When an In atom (with a share of the trapped electrons; neighbours O at 2.09, 2.13, 2.30 and 2.39 Å; nearest metal Zn at 2.49 Å; 4.04 Å from the defect) at interstitial H (charge -1; as a hydroxyl; nearest metals In at 2.3 Å, In at 2.5 Å, Zn at 2.5 Å, Zn at 2.6 Å and Zn at 2.7 Å) in non-crystalline In–Ga–Zn oxide with [In]:[Ga]:[Zn] = 2:1:3 is calculated with HSE06 ΔSCF on r2SCAN geometries (remark: not checked against measurements; a learned potential made the glass; metals trap two of the electrons, and in HSE06 such forms are almost never as stable as charge +1; without the cell's charged background, about 0.2 eV higher per unit of positive charge), the In 3d core-level binding energy shift relative to the In average in the defect-free film is -0.71 eV.